Computed values

compound, functional, result
tetragonal Sn(100)/monoclinic Cu2SiS3(010) interface, r2SCAN+rVV10, d_min (film–substrate) 2.67 angstrom; dipole potential step across the interface -1.09 eV
"trigonal La2O2S(0001)/cubic Si(111) interface, fit 3", r2SCAN+rVV10, d_min (film–substrate) 1.69 angstrom
bcc Nb(110)/rocksaline MgMoN2(10-10) interface, r2SCAN+rVV10, d_min (film–substrate) 2.24 angstrom; dipole potential step across the interface 1.17 eV
orthorhombic Ru4Si3(001)/monoclinic Cu2SnS3(010) interface, r2SCAN+rVV10, d_min (film–substrate) 2.17 angstrom; dipole potential step across the interface -0.424 eV
tetragonal NbP(001)/tetragonal CaMoO4(001) interface, r2SCAN+rVV10, d_min (film–substrate) 2.00 angstrom; dipole potential step across the interface 0.220 eV
"fcc Au(111)/foordite SnNb2O6(11-1) interface, fit 2", r2SCAN+rVV10, d_min (film–substrate) 2.66 angstrom; dipole potential step across the interface 0.198 eV
rutile RuO2(101)/tetragonal Sr2ZnN2(110) interface, r2SCAN+rVV10, d_min (film–substrate) 2.18 angstrom; dipole potential step across the interface 2.22 eV
α2-Ti3Al(0001)/cubic GeTe(100) interface, r2SCAN+rVV10, d_min (film–substrate) 2.66 angstrom; dipole potential step across the interface -0.218 eV
"Fm-3m TiN(100) on Cmc21 BaZnF4(110), fit 2", r2SCAN+rVV10, d_min (film–substrate) 1.97 angstrom; dipole potential step across the interface -0.245 eV
P-6m2 WC(10-10) on R-3m CaCN2(01-12), r2SCAN+rVV10, d_min (film–substrate) 1.48 angstrom; dipole potential step across the interface 1.68 eV
Im-3m Na(100) on R-3m KNdTe2(10-14), r2SCAN+rVV10, d_min (film–substrate) 3.06 angstrom; dipole potential step across the interface -0.496 eV
"cubic ScAs(100)/cubic InP(110) interface, fit 2", r2SCAN+rVV10, d_min (film–substrate) 2.35 angstrom; dipole potential step across the interface -0.0938 eV
Chevrel-phase Mo3Te4(10-11)/fergusonite NdNbO4(110) interface, r2SCAN+rVV10, d_min (film–substrate) 2.18 angstrom; dipole potential step across the interface 0.938 eV
cubic LaZn(110)/tetragonal Ba2HfS4(001) interface, r2SCAN+rVV10, d_min (film–substrate) 2.44 angstrom; dipole potential step across the interface 0.709 eV
cubic ZrB12(110)/fcc Al(111) interface, r2SCAN+rVV10, d_min (film–substrate) 2.19 angstrom
P63/mmc AuSn(10-10) on I-42d AgAlSe2(110), r2SCAN+rVV10, d_min (film–substrate) 2.46 angstrom; dipole potential step across the interface -0.583 eV